First-principles data

According to RPBE, Cl at the Σ7 (0001) twist GB in hcp Ru (one solute atom per 1.33 nm²) (remark: the same calculation in r2SCAN missed its lab check) has a solute segregation energy to the lowest-energy site from a substitutional site in bulk Ru (negative if bound) of -1.17 eV.
At the r²SCAN level, P at the Ru(0001)/β-Si3N4(0001) coincidence interface (one solute atom per 1.58 nm², matched at 25:3 surface cells, rotated by 30°, Si3N4 strained by 2.6% and 2.6%) (remark: not checked against measurements; an idealized interface, with no sites tried inside the Si3N4) shows a solute segregation energy to the lowest-energy site from a substitutional site in bulk Ru (negative if bound) of -1.94 eV.